Simulation summary

Compound  Symmetry  System  Method  Remark  Result
wurtzite GaN  P63mc  Er on Ga's site, neutral, averaged over directions  PBEsol (partly with r²SCAN force constants) + T-matrix and Boltzmann transport  the same calculation in r2SCAN missed its lab check; from a small supercell, whose images affect the defect strongly  lattice thermal conductivity at 300 K (1e17 defects/cm³) 223 W/(m K); lattice thermal conductivity at 300 K (1e18 defects/cm³) 216 W/(m K); lattice thermal conductivity at 300 K (1e19 defects/cm³) 178 W/(m K); lattice thermal conductivity at 300 K (1e20 defects/cm³) 94.7 W/(m K); lattice thermal conductivity at 300 K (1e21 defects/cm³) 30.5 W/(m K)
rhombohedral ZnInGaO4  R3m  Mg on the Zn site, ordered structure, neutral charge state, defect concentration 1×10²⁰ cm⁻³  HSE06 (partly with r²SCAN force constants) + T-matrix and Boltzmann transport  the same calculation in r2SCAN missed its lab check; the real, disordered material conducts heat much less well  lattice thermal conductivity at 300 K (perpendicular to c) 26.5 W/(m K); lattice thermal conductivity at 300 K (along c) 19.1 W/(m K)
zinc-blende GaAs  F-43m  Mo on the Ga site, q = -1, n_def = 1 × 10²⁰ cm⁻³, no scattering by free carriers  r²SCAN + T-matrix and Boltzmann transport  this method missed its lab check on dopants that give free carriers; the change in the bonds probably reaches beyond the atoms calculated  lattice thermal conductivity at 300 K (with only the defect's mass change) 39.8 W/(m K)
c-BN  -  W on the B site, defect density 1e20 cm-3, +1 charge state, 2 unpaired spins, electron-phonon scattering not included  r²SCAN + T-matrix and Boltzmann transport  this method missed its lab check on dopants that give free carriers; leaves out scattering by the defect's spin or reorientation  lattice thermal conductivity at 300 K (with only the defect's mass change) 318 W/(m K)
α-Ga2O3  -  Hf on the Ga site, direction-averaged, q = +1, n_def = 1e20 cm⁻³, carrier-phonon scattering not included  r²SCAN + T-matrix and Boltzmann transport  this method missed its lab check on dopants that give free carriers; the defect's scattering is probably a little low  lattice thermal conductivity at 300 K (free paths limited by boundaries to 20 nm) 5.40 W/(m K); lattice thermal conductivity at 300 K (free paths limited by boundaries to 100 nm) 7.96 W/(m K); lattice thermal conductivity at 300 K (free paths limited by boundaries to 1000 nm) 11.5 W/(m K)
4H-SiC  -  Co on the Si site, 4H, hex. Si site, net charge +1, 1E+20 defects/cc, excl. free-carrier scattering, orientation avg.  r²SCAN + T-matrix and Boltzmann transport  this method missed its lab check on dopants that give free carriers; the defect's scattering is probably a little low  lattice thermal conductivity at 300 K (with only the defect's force-constant change) 341 W/(m K)
zinc-blende AlAs  F-43m  V on Al's site, neutral, 2 unpaired electrons, 1e20 defects/cm³  r²SCAN + T-matrix and Boltzmann transport  this method missed its lab check; leaves out scattering by the defect's spin or reorientation  lattice thermal conductivity at 300 K (free paths limited by boundaries to 20 nm) 8.11 W/(m K); lattice thermal conductivity at 300 K (free paths limited by boundaries to 100 nm) 19.3 W/(m K); lattice thermal conductivity at 300 K (free paths limited by boundaries to 1000 nm) 38.9 W/(m K)
zinc-blende GeSi  F-43m  Bi on the Ge site, ordered approximant, net defect charge +1 e, 1×10²⁶ defects/m³, e-ph scattering omitted  PBEsol (partly with r²SCAN force constants) + T-matrix and Boltzmann transport  the same calculation in r2SCAN missed its lab check on dopants that give free carriers; the real, disordered material conducts heat much less well  lattice thermal conductivity at 300 K (with only the defect's mass change) 42.3 W/(m K); lattice thermal conductivity at 300 K (with only the defect's force-constant change) 89.0 W/(m K)
alpha-Al2O3  R-3c  Cd on Al's site, charge -1, no free-carrier scattering, 1e20 defects/cm³  r²SCAN + T-matrix and Boltzmann transport  this method missed its lab check on dopants that give free carriers; the defect's scattering is probably a little low; may not be converged in the phonon mesh  lattice thermal conductivity at 300 K (perpendicular to c) 27.6 W/(m K); lattice thermal conductivity at 300 K (along c) 28.7 W/(m K)
wurtzite ZnO  -  In on the Zn site, direction-averaged, q = +1, n_def = 1e20 cm⁻³, carrier-phonon scattering not included  r²SCAN + T-matrix and Boltzmann transport  this method missed its lab check on dopants that give free carriers; the defect's scattering is probably a little low  lattice thermal conductivity at 300 K (free paths limited by boundaries to 20 nm) 9.81 W/(m K); lattice thermal conductivity at 300 K (free paths limited by boundaries to 100 nm) 18.0 W/(m K); lattice thermal conductivity at 300 K (free paths limited by boundaries to 1000 nm) 27.6 W/(m K)
wurtzite AlN  P63mc  interstitial Fe, charge +1, 3 unpaired electrons, no free-carrier scattering, 1e20 defects/cm³, averaged over directions  r²SCAN + T-matrix and Boltzmann transport  this method missed its lab check on dopants that give free carriers; the defect's scattering is probably a little low; leaves out scattering by the defect's spin or reorientation  lattice thermal conductivity at 300 K (free paths limited by boundaries to 20 nm) 26.6 W/(m K); lattice thermal conductivity at 300 K (free paths limited by boundaries to 100 nm) 52.7 W/(m K); lattice thermal conductivity at 300 K (free paths limited by boundaries to 1000 nm) 88.6 W/(m K)
cubic BP  -  La on the B site, neutral, La relaxed off-center, defect concentration 1 × 10²⁰ cm⁻³  PBEsol (partly with r²SCAN force constants) + T-matrix and Boltzmann transport  the same calculation in r2SCAN missed its lab check; from a small supercell, whose images affect the defect strongly; the force constants are rough  lattice thermal conductivity at 300 K (with only the defect's mass change) 132 W/(m K); lattice thermal conductivity at 300 K (with only the defect's force-constant change) 133 W/(m K)
Si-I  -  Ti interstitial, charge state +1, 3 unpaired electrons, free-carrier scattering neglected  r²SCAN + T-matrix and Boltzmann transport  this method missed its lab check on dopants that give free carriers; leaves out scattering by the defect's spin or reorientation  lattice thermal conductivity at 300 K (1e17 defects/cm³) 165 W/(m K); lattice thermal conductivity at 300 K (1e18 defects/cm³) 163 W/(m K); lattice thermal conductivity at 300 K (1e19 defects/cm³) 150 W/(m K); lattice thermal conductivity at 300 K (1e20 defects/cm³) 98.0 W/(m K); lattice thermal conductivity at 300 K (1e21 defects/cm³) 40.1 W/(m K)
cubic C  Fd-3m  substitutional Ti impurity, neutral charge state  r²SCAN + T-matrix and Boltzmann transport  this method missed its lab check; rough, as it's largely extrapolated to long waves  lattice thermal conductivity at 300 K (1e21 defects/cm³) 186 W/(m K)
zinc-blende InAs  F-43m  Ti on the In site, q = +1, n_def = 1 × 10²⁰ cm⁻³, no scattering by free carriers  HSE06 (partly with r²SCAN force constants) + T-matrix and Boltzmann transport  the same calculation in r2SCAN missed its lab check on dopants that give free carriers; the defect's scattering is probably a little low  lattice thermal conductivity at 300 K (with only the defect's force-constant change) 18.5 W/(m K)
wurtzite InN  P63mc  O on N's site, charge +1, no free-carrier scattering, 1e20 defects/cm³  r²SCAN + T-matrix and Boltzmann transport  this method missed its lab check on dopants that give free carriers; the defect's scattering is probably a little low  lattice thermal conductivity at 300 K (perpendicular to c) 95.3 W/(m K); lattice thermal conductivity at 300 K (along c) 102 W/(m K)
zinc-blende GaP  -  Si on the P site, q = -1, without phonon-carrier scattering  r²SCAN + T-matrix and Boltzmann transport  this method missed its lab check on dopants that give free carriers; the defect's scattering is probably a little low  lattice thermal conductivity at 300 K (1e17 defects/cm³) 104 W/(m K); lattice thermal conductivity at 300 K (1e18 defects/cm³) 104 W/(m K); lattice thermal conductivity at 300 K (1e19 defects/cm³) 102 W/(m K); lattice thermal conductivity at 300 K (1e20 defects/cm³) 90.1 W/(m K); lattice thermal conductivity at 300 K (1e21 defects/cm³) 54.7 W/(m K)
β-Si3N4  P63/m  Ta on Si's site, charge +1, no free-carrier scattering, averaged over directions  HSE06 (partly with r²SCAN force constants) + T-matrix and Boltzmann transport  the same calculation in r2SCAN missed its lab check on dopants that give free carriers; the defect's scattering is probably a little low; this method makes the pure crystal's conductivity far too high  lattice thermal conductivity at 300 K (1e17 defects/cm³) 203 W/(m K); lattice thermal conductivity at 300 K (1e18 defects/cm³) 190 W/(m K); lattice thermal conductivity at 300 K (1e19 defects/cm³) 138 W/(m K); lattice thermal conductivity at 300 K (1e20 defects/cm³) 59.7 W/(m K)
cubic MgO  Fm-3m  B on the O site, charge state +3, off-site B (interstitial–vacancy-like), free-carrier scattering neglected, defect concentration 1×10²⁰ cm⁻³  r²SCAN + T-matrix and Boltzmann transport  this method missed its lab check on dopants that give free carriers; the defect's scattering is probably a little low  lattice thermal conductivity at 300 K (with only the defect's force-constant change) 34.6 W/(m K)
zinc-blende InP  F-43m  Al on In's site, neutral, 1e20 defects/cm³  HSE06 (partly with r²SCAN force constants) + T-matrix and Boltzmann transport  the same calculation in r2SCAN missed its lab check  lattice thermal conductivity at 300 K (with only the defect's mass change) 39.2 W/(m K); lattice thermal conductivity at 300 K (with only the defect's force-constant change) 58.2 W/(m K)
c-BAs  -  Si on the B site, q = +1, n_def = 1 × 10²⁰ cm⁻³, no scattering by free carriers  PBEsol (partly with r²SCAN force constants) + T-matrix and Boltzmann transport  the same calculation in r2SCAN missed its lab check on dopants that give free carriers  lattice thermal conductivity at 300 K (with only the defect's mass change) 781 W/(m K); lattice thermal conductivity at 300 K (with only the defect's force-constant change) 305 W/(m K)